Calculated properties

We ran GW (G₀W₀@r²SCAN) on NdSBr in P2$_1$/c, no. 14 (remark: 4f levels left out) and found that its calculated least direct gap is 4.28 eV, its quasiparticle weight at valence top is 0.77 and its quasiparticle weight at conduction bottom is 0.81.
We ran r2SCAN on Sc$_3$CuGe$_3$ in C2/m, no. 12 and found that its electrons per atom (filled shells, Ge 4p) is 3.3 and its band centre from the Fermi level (filled shells, Ge 4p) is -3.20 eV.